{"formula": "hcp Co", "sg": "P63/mmc", "case": "Sn on Co's site", "xc": "RPBE", "remark": "this method missed its lab check", "relaxation volume [Å³]": 9.0, "slope of the formation energy with tensile biaxial strain in the (001) plane [meV/%]": -147, "slope of the formation energy with tensile strain under uniaxial stress along [100] [meV/%]": -42}
{"formula": "amorphous SiO₂ with 4.1 OH/nm²", "case": "reaction Ru(PhEt)(Et-chd) → Ru(PhEt)* + Et-chd (Ru(PhEt)(Et-chd) = (1-ethyl-1,4-cyclohexadiene)(ethylbenzene)ruthenium) at a full inhibitor layer of bis(dimethylamino)dimethylsilane (bound by SiMe2(NMe2)2 + H* → SiC4H12N* + C2H7N; 2.1 per nm²), 1.45 nm² cell, gas at 10 Pa", "xc": "transition-state theory on r2SCAN+rVV10", "remark": "not checked against measurements; a spectator ligand has slipped on or left its metal; from a constrained structure, not a true saddle; one patch of a glass that a learned potential made; other bonds change too; the slab has a lower form; the true top may be higher; with estimated vibrations", "log10 of the net rate per site in s⁻¹, ignoring competing reactions (150 °C)": -28.0, "log10 of the net rate per site in s⁻¹, ignoring competing reactions (250 °C)": -23.0, "log10 of the net rate per site in s⁻¹, ignoring competing reactions (350 °C)": -19.7}
{"formula": "clean amorphous InGaZnO₄", "case": "Cl atom (bonded to Zn, and to In of the surface) of intact adsorbed ZnCl2, coverage 0.86 per nm²", "xc": "r2SCAN ΔSCF on r2SCAN+rVV10 geometries", "remark": "its lab check passed, but had no case like this; one small patch, and a learned potential made the glass", "core-level Cl 2p3/2 binding energy (from the vacuum level of the adsorbate-free surface, calibrated to one measured line) [eV]": 204.57}
{"formula": "loss of one H atom from adsorbed BHF₂ to the Ru(0001) surface, leaving BF₂* and H*", "xc": "harmonic transition-state theory on optB88-vdW//rev-vdW-DF2", "remark": "the same calculation in rev-vdW-DF2 missed its lab check on barriers", "log10 of the backward rate constant in s⁻¹ (300 °C, per site at unit coverages)": 11.8, "log10 of the reaction probability per collision from the gas (300 °C)": 0.0}
{"formula": "α-Al2O3", "sg": "R-3c", "case": "interstitial Cu, charge 0, spin 1/2, about C1 symmetry", "xc": "PBEsol on HSE06 geometries", "remark": "this charge is never the stable one", "net spin on all the Al atoms [electrons]": 0.28, "net spin on all the Cu atoms [electrons]": 0.20, "net spin on all the O atoms [electrons]": 0.52}
{"formula": "1.3 nm⁻² HF adsorbed on β-Si₃N₄(0001) with 6.0 nm⁻² NH₂ and 6.0 nm⁻² NH", "case": "removal of one surface atom as NH3(g), 1.50 nm² cell", "xc": "HSE06//r2SCAN+rVV10", "remark": "not checked against measurements; an upper bound", "removal energy (at the easiest site found, with any ligands taken from the surface) [eV]": 0.29}
{"formula": "4H-SiC", "case": "substitutional Rh on the Si site (Rh_Si), on the 2b site with 4 C neighbours at a mean 1.89 Å", "xc": "DD-RSH-CAM", "emission width at 300 K (hole capture at charge 0) [eV]": 0.41}
{"formula": "R-type MoSe₂ homobilayer with AbA BcB stacking", "case": "at -4% biaxial strain, sites lettered from the bottom, anions in capitals", "xc": "optB86b-vdW", "remark": "not checked against measurements", "calculated band gap [eV]": 1.12}
{"formula": "HfO2", "sg": "Pca21", "case": "C on O's site, in its lowest form at each charge", "xc": "DFT-HSE06", "remark": "the supercell may bias an open shell's anisotropy; a charge isn't stable at this strain; not checked against measurements", "transition level above the valence band top at a hydrostatic volume change of +1.5% (-1/-2) [eV]": 3.034, "transition level above the valence band top at +2% biaxial strain in the (001) plane (-1/-2) [eV]": 3.189}
{"formula": "Hf/1H-WSe₂ free-standing monolayer with one Se2 double vacancy, both Se atoms of a column removed (one Hf atom)", "case": "where it lands", "xc": "r2SCAN+rVV10", "remark": "this method missed its lab check", "distance from the sheet's mid-plane [Å]": 1.98}
{"formula": "protolytic elimination of CH₄ from SiH₃CH₃ + HCl to form SiH₃Cl in the gas phase", "xc": "transition-state theory with Eckart tunneling on r2SCAN-D4//ωB97X-D3(BJ)", "remark": "the same calculation in ωB97M-V missed its lab check on rates", "log10 of the rate constant in cm³ molecule⁻¹ s⁻¹ (100 °C, high-pressure limit)": -34.2, "log10 of the rate constant in cm³ molecule⁻¹ s⁻¹ (200 °C, high-pressure limit)": -29.6, "log10 of the rate constant in cm³ molecule⁻¹ s⁻¹ (300 °C, high-pressure limit)": -26.7, "log10 of the rate constant in cm³ molecule⁻¹ s⁻¹ (400 °C, high-pressure limit)": -24.5}
{"formula": "an adlayer of OH on Ni/Si-terminated NiSi(111)", "case": "1.16 nm² cell", "xc": "rev-vdW-DF2", "work function (0.9 per nm²) [eV]": 4.82, "mean Bader charge per adsorbate (0.9 per nm²) [e]": -0.81, "work function (3.5 per nm²) [eV]": 4.62, "mean Bader charge per adsorbate (3.5 per nm²) [e]": -0.81, "work function (5.2 per nm²) [eV]": 4.61, "mean Bader charge per adsorbate (5.2 per nm²) [e]": -0.81}